Calculated properties

an isolated pair of neutral Zr and La atoms (lowest electronic state found, the interaction energy over the bare nuclei's repulsion) was studied in scalar-relativistic r²SCAN (remark: not checked against measurements; r2SCAN's free Zr atom has a configuration that isn't the lowest in CCSD(T); r2SCAN's free La atom has a configuration that isn't the lowest in CCSD(T)), where its screening function Φ(R = 1.1 Å) equals 0.00583, its screening function Φ(R = 1.2 Å) equals 0.00421, its screening function Φ(R = 1.3 Å) equals 0.00302, its screening function Φ(R = 1.4 Å) equals 0.00211, its screening function Φ(R = 1.5 Å) equals 0.00145 and its screening function Φ(R = 1.6 Å) equals 0.000963. an isolated pair of neutral Cu and Xe atoms (lowest electronic state found, the interaction energy over the bare nuclei's repulsion) was studied in scalar-relativistic r²SCAN (remark: not checked against measurements), where its screening function Φ(R = 1.3 Å) equals 0.00245, its screening function Φ(R = 1.4 Å) equals 0.00172, its screening function Φ(R = 1.5 Å) equals 0.00120, its screening function Φ(R = 1.6 Å) equals 0.000825, its screening function Φ(R = 1.8 Å) equals 0.000371 and its screening function Φ(R = 2 Å) equals 0.000150. Within scalar-relativistic r²SCAN, a neutral As atom interacting with a neutral Os atom in vacuum (lowest-lying state found, rV(r)/(Z_1Z_2) in atomic units) (remark: not checked against measurements; lacks spin-orbit coupling, which matters here) is found to have a screening function Φ(R = 1 Å) of 0.00532, a screening function Φ(R = 1.1 Å) of 0.00366, a screening function Φ(R = 1.2 Å) of 0.00248, a screening function Φ(R = 1.3 Å) of 0.00166, a screening function Φ(R = 1.4 Å) of 0.00107 and a screening function Φ(R = 1.5 Å) of 0.000628. Within scalar-relativistic r²SCAN, a neutral As atom interacting with a neutral Ir atom in vacuum (lowest-lying state found, rV(r)/(Z_1Z_2) in atomic units) (remark: not checked against measurements; lacks spin-orbit coupling, which matters here) is found to have a screening function Φ(R = 1 Å) of 0.00538, a screening function Φ(R = 1.1 Å) of 0.00368, a screening function Φ(R = 1.2 Å) of 0.00246, a screening function Φ(R = 1.3 Å) of 0.00159, a screening function Φ(R = 1.4 Å) of 0.000980 and a screening function Φ(R = 1.5 Å) of 0.000555. an isolated pair of neutral Al and Tc atoms (lowest electronic state found, the interaction energy over the bare nuclei's repulsion) was studied in scalar-relativistic r²SCAN (remark: not checked against measurements; r2SCAN's free Tc atom has a configuration that isn't the lowest in CCSD(T)), where its screening function Φ(R = 1.5 Å) equals 0.00178, its screening function Φ(R = 1.6 Å) equals 0.00104, its screening function Φ(R = 1.8 Å) equals 9.58e-05, its screening function Φ(R = 2 Å) equals -0.000404 and its screening function Φ(R = 2.2 Å) equals -0.000630. Within scalar-relativistic r²SCAN, a neutral Ca atom interacting with a neutral Ta atom in vacuum (lowest-lying state found, rV(r)/(Z_1Z_2) in atomic units) (remark: not checked against measurements; lacks spin-orbit coupling, which matters here) is found to have a screening function Φ(R = 1 Å) of 0.00667, a screening function Φ(R = 1.1 Å) of 0.00471, a screening function Φ(R = 1.2 Å) of 0.00334, a screening function Φ(R = 1.3 Å) of 0.00237, a screening function Φ(R = 1.4 Å) of 0.00167 and a screening function Φ(R = 1.5 Å) of 0.00115. a neutral Mn atom interacting with a neutral Rb atom in vacuum (lowest-lying state found, rV(r)/(Z_1Z_2) in atomic units) was studied in scalar-relativistic r²SCAN (remark: not checked against measurements), where its screening function Φ(R = 3.25 Å) equals -4.65e-06 and its screening function Φ(R = 3.5 Å) equals -4.81e-05. a neutral Co atom interacting with a neutral Ag atom in vacuum (lowest-lying state found, rV(r)/(Z_1Z_2) in atomic units) was studied in scalar-relativistic r²SCAN (remark: not checked against measurements), where its screening function Φ(R = 0.3 Å) equals 0.133, its screening function Φ(R = 0.35 Å) equals 0.104, its screening function Φ(R = 0.4 Å) equals 0.0826, its screening function Φ(R = 0.45 Å) equals 0.0668, its screening function Φ(R = 0.5 Å) equals 0.0544 and its screening function Φ(R = 0.6 Å) equals 0.0343. Within scalar-relativistic r²SCAN, an isolated pair of neutral Fe and Ru atoms (lowest electronic state found, the interaction energy over the bare nuclei's repulsion) (remark: not checked against measurements) is found to have a screening function Φ(R = 0.6 Å) of 0.0363, a screening function Φ(R = 0.7 Å) of 0.0227, a screening function Φ(R = 0.8 Å) of 0.0145, a screening function Φ(R = 0.9 Å) of 0.00943, a screening function Φ(R = 1 Å) of 0.00617 and a screening function Φ(R = 1.1 Å) of 0.00396. a neutral B atom interacting with a neutral Tl atom in vacuum (lowest-lying state found, rV(r)/(Z_1Z_2) in atomic units) was studied in scalar-relativistic r²SCAN (remark: not checked against measurements), where its screening function Φ(R = 0.5 Å) equals 0.0579, its screening function Φ(R = 0.6 Å) equals 0.0401 and its screening function Φ(R = 0.7 Å) equals 0.0274. a neutral Be atom interacting with a neutral Ne atom in vacuum (lowest-lying state found, rV(r)/(Z_1Z_2) in atomic units) was studied in scalar-relativistic r²SCAN (remark: not checked against measurements), where its screening function Φ(R = 0.05 Å) equals 0.725, its screening function Φ(R = 0.07 Å) equals 0.652, its screening function Φ(R = 0.1 Å) equals 0.562, its screening function Φ(R = 0.125 Å) equals 0.497, its screening function Φ(R = 0.15 Å) equals 0.439 and its screening function Φ(R = 0.2 Å) equals 0.346. Within scalar-relativistic r²SCAN, a neutral Y atom interacting with a neutral Sb atom in vacuum (lowest-lying state found, rV(r)/(Z_1Z_2) in atomic units) (remark: not checked against measurements) is found to have a screening function Φ(R = 0.3 Å) of 0.121, a screening function Φ(R = 0.35 Å) of 0.0972, a screening function Φ(R = 0.4 Å) of 0.0766, a screening function Φ(R = 0.45 Å) of 0.0613, a screening function Φ(R = 0.5 Å) of 0.0502 and a screening function Φ(R = 0.6 Å) of 0.0350. a neutral Si atom interacting with a neutral Sb atom in vacuum (lowest-lying state found, rV(r)/(Z_1Z_2) in atomic units) was studied in scalar-relativistic r²SCAN (remark: not checked against measurements), where its screening function Φ(R = 0.7 Å) equals 0.0330, its screening function Φ(R = 0.8 Å) equals 0.0229, its screening function Φ(R = 0.9 Å) equals 0.0159, its screening function Φ(R = 1 Å) equals 0.0113, its screening function Φ(R = 1.1 Å) equals 0.00819 and its screening function Φ(R = 1.2 Å) equals 0.00598. Within scalar-relativistic r²SCAN, an isolated pair of neutral Ag and Te atoms (lowest electronic state found, the interaction energy over the bare nuclei's repulsion) (remark: not checked against measurements) is found to have a screening function Φ(R = 2.4 Å) of -0.000138. Within scalar-relativistic r²SCAN, a neutral Ar atom interacting with a neutral Bi atom in vacuum (lowest-lying state found, rV(r)/(Z_1Z_2) in atomic units) (remark: not checked against measurements; lacks spin-orbit coupling, which matters here) is found to have a screening function Φ(R = 1.6 Å) of 0.00161, a screening function Φ(R = 1.8 Å) of 0.000907, a screening function Φ(R = 2 Å) of 0.000529, a screening function Φ(R = 2.2 Å) of 0.000335, a screening function Φ(R = 2.4 Å) of 0.000244 and a screening function Φ(R = 2.6 Å) of 0.000154. Within scalar-relativistic r²SCAN, a neutral B atom interacting with a neutral Cu atom in vacuum (lowest-lying state found, rV(r)/(Z_1Z_2) in atomic units) (remark: not checked against measurements) is found to have a screening function Φ(R = 0.1 Å) of 0.490, a screening function Φ(R = 0.125 Å) of 0.426, a screening function Φ(R = 0.15 Å) of 0.372, a screening function Φ(R = 0.2 Å) of 0.282, a screening function Φ(R = 0.25 Å) of 0.216 and a screening function Φ(R = 0.3 Å) of 0.170. Within scalar-relativistic r²SCAN, a neutral N atom interacting with a neutral Br atom in vacuum (lowest-lying state found, rV(r)/(Z_1Z_2) in atomic units) (remark: not checked against measurements) is found to have a screening function Φ(R = 0.9 Å) of 0.0171, a screening function Φ(R = 1 Å) of 0.0108, a screening function Φ(R = 1.1 Å) of 0.00641, a screening function Φ(R = 1.2 Å) of 0.00348, a screening function Φ(R = 1.3 Å) of 0.00154 and a screening function Φ(R = 1.4 Å) of 0.000290. Within scalar-relativistic r²SCAN, a neutral Al atom interacting with a neutral Cd atom in vacuum (lowest-lying state found, rV(r)/(Z_1Z_2) in atomic units) (remark: not checked against measurements) is found to have a screening function Φ(R = 1.1 Å) of 0.00816, a screening function Φ(R = 1.2 Å) of 0.00579, a screening function Φ(R = 1.3 Å) of 0.00418, a screening function Φ(R = 1.4 Å) of 0.00306, a screening function Φ(R = 1.5 Å) of 0.00226 and a screening function Φ(R = 1.6 Å) of 0.00166. Within scalar-relativistic r²SCAN, a neutral Te atom interacting with a neutral Cs atom in vacuum (lowest-lying state found, rV(r)/(Z_1Z_2) in atomic units) (remark: not checked against measurements) is found to have a screening function Φ(R = 2.4 Å) of 2.9e-05, a screening function Φ(R = 2.6 Å) of -6.72e-05 and a screening function Φ(R = 2.8 Å) of -0.000126. Within scalar-relativistic r²SCAN, an isolated pair of neutral F and Lu atoms (lowest electronic state found, the interaction energy over the bare nuclei's repulsion) (remark: not checked against measurements) is found to have a screening function Φ(R = 1.1 Å) of 0.00365, a screening function Φ(R = 1.2 Å) of 0.00210, a screening function Φ(R = 1.3 Å) of 0.000948, a screening function Φ(R = 1.4 Å) of 0.000103, a screening function Φ(R = 1.5 Å) of -0.000504 and a screening function Φ(R = 1.6 Å) of -0.000929. Within scalar-relativistic r²SCAN, a neutral Ni atom interacting with a neutral Zr atom in vacuum (lowest-lying state found, rV(r)/(Z_1Z_2) in atomic units) (remark: not checked against measurements) is found to have a screening function Φ(R = 0.25 Å) of 0.176, a screening function Φ(R = 0.3 Å) of 0.136, a screening function Φ(R = 0.35 Å) of 0.106, a screening function Φ(R = 0.4 Å) of 0.0845, a screening function Φ(R = 0.45 Å) of 0.0678 and a screening function Φ(R = 0.5 Å) of 0.0550. a neutral Ni atom interacting with a neutral Ba atom in vacuum (lowest-lying state found, rV(r)/(Z_1Z_2) in atomic units) was studied in scalar-relativistic r²SCAN (remark: not checked against measurements), where its screening function Φ(R = 0.7 Å) equals 0.0219, its screening function Φ(R = 0.8 Å) equals 0.0148, its screening function Φ(R = 0.9 Å) equals 0.00984, its screening function Φ(R = 1 Å) equals 0.00651, its screening function Φ(R = 1.1 Å) equals 0.00432 and its screening function Φ(R = 1.2 Å) equals 0.00288. Within scalar-relativistic r²SCAN, a neutral Cr atom interacting with a neutral In atom in vacuum (lowest-lying state found, rV(r)/(Z_1Z_2) in atomic units) (remark: not checked against measurements) is found to have a screening function Φ(R = 2 Å) of 0.000230, a screening function Φ(R = 2.2 Å) of 3.84e-05, a screening function Φ(R = 2.4 Å) of -6.77e-05 and a screening function Φ(R = 2.6 Å) of -0.000138. a neutral Be atom interacting with a neutral Ba atom in vacuum (lowest-lying state found, rV(r)/(Z_1Z_2) in atomic units) was studied in scalar-relativistic r²SCAN (remark: not checked against measurements), where its screening function Φ(R = 0.9 Å) equals 0.0235, its screening function Φ(R = 1 Å) equals 0.0181, its screening function Φ(R = 1.1 Å) equals 0.0138, its screening function Φ(R = 1.2 Å) equals 0.0104, its screening function Φ(R = 1.3 Å) equals 0.00776 and its screening function Φ(R = 1.4 Å) equals 0.00578. a neutral H atom interacting with a neutral Nb atom in vacuum (lowest-lying state found, rV(r)/(Z_1Z_2) in atomic units) was studied in scalar-relativistic r²SCAN (remark: not checked against measurements), where its screening function Φ(R = 0.05 Å) equals 0.663, its screening function Φ(R = 0.07 Å) equals 0.582, its screening function Φ(R = 0.1 Å) equals 0.487, its screening function Φ(R = 0.125 Å) equals 0.423, its screening function Φ(R = 0.15 Å) equals 0.368 and its screening function Φ(R = 0.2 Å) equals 0.285. an isolated pair of neutral Ti and Tc atoms (lowest electronic state found, the interaction energy over the bare nuclei's repulsion) was studied in scalar-relativistic r²SCAN (remark: not checked against measurements), where its screening function Φ(R = 0.6 Å) equals 0.0402, its screening function Φ(R = 0.7 Å) equals 0.0269 and its screening function Φ(R = 0.8 Å) equals 0.0173. Within scalar-relativistic r²SCAN, an isolated pair of neutral Si and Tc atoms (lowest electronic state found, the interaction energy over the bare nuclei's repulsion) (remark: not checked against measurements) is found to have a screening function Φ(R = 0.5 Å) of 0.0658, a screening function Φ(R = 0.6 Å) of 0.0448, a screening function Φ(R = 0.7 Å) of 0.0320 and a screening function Φ(R = 0.8 Å) of 0.0232. Within scalar-relativistic r²SCAN, a neutral Al atom interacting with a neutral Zr atom in vacuum (lowest-lying state found, rV(r)/(Z_1Z_2) in atomic units) (remark: not checked against measurements) is found to have a screening function Φ(R = 0.2 Å) of 0.260, a screening function Φ(R = 0.25 Å) of 0.200, a screening function Φ(R = 0.3 Å) of 0.156, a screening function Φ(R = 0.35 Å) of 0.125, a screening function Φ(R = 0.4 Å) of 0.103 and a screening function Φ(R = 0.45 Å) of 0.0855. Within scalar-relativistic r²SCAN, a neutral V atom interacting with a neutral Ta atom in vacuum (lowest-lying state found, rV(r)/(Z_1Z_2) in atomic units) (remark: not checked against measurements) is found to have a screening function Φ(R = 0.3 Å) of 0.116, a screening function Φ(R = 0.35 Å) of 0.0902, a screening function Φ(R = 0.4 Å) of 0.0701, a screening function Φ(R = 0.45 Å) of 0.0548, a screening function Φ(R = 0.5 Å) of 0.0434 and a screening function Φ(R = 0.6 Å) of 0.0282. Within scalar-relativistic r²SCAN, a neutral K atom interacting with a neutral Fe atom in vacuum (lowest-lying state found, rV(r)/(Z_1Z_2) in atomic units) (remark: not checked against measurements) is found to have a screening function Φ(R = 0.5 Å) of 0.0668, a screening function Φ(R = 0.6 Å) of 0.0446, a screening function Φ(R = 0.7 Å) of 0.0283, a screening function Φ(R = 0.8 Å) of 0.0187, a screening function Φ(R = 0.9 Å) of 0.0130 and a screening function Φ(R = 1 Å) of 0.00927. Within scalar-relativistic r²SCAN, an isolated pair of neutral Tc and Te atoms (lowest electronic state found, the interaction energy over the bare nuclei's repulsion) (remark: not checked against measurements; r2SCAN's free Tc atom has a configuration that isn't the lowest in CCSD(T)) is found to have a screening function Φ(R = 1.1 Å) of 0.00582, a screening function Φ(R = 1.2 Å) of 0.00420, a screening function Φ(R = 1.3 Å) of 0.00301, a screening function Φ(R = 1.4 Å) of 0.00212, a screening function Φ(R = 1.5 Å) of 0.00146 and a screening function Φ(R = 1.6 Å) of 0.000958. Within scalar-relativistic r²SCAN, a neutral Ga atom interacting with a neutral Lu atom in vacuum (lowest-lying state found, rV(r)/(Z_1Z_2) in atomic units) (remark: not checked against measurements) is found to have a screening function Φ(R = 0.35 Å) of 0.0857, a screening function Φ(R = 0.4 Å) of 0.0659, a screening function Φ(R = 0.45 Å) of 0.0517, a screening function Φ(R = 0.5 Å) of 0.0412, a screening function Φ(R = 0.6 Å) of 0.0265 and a screening function Φ(R = 0.7 Å) of 0.0169.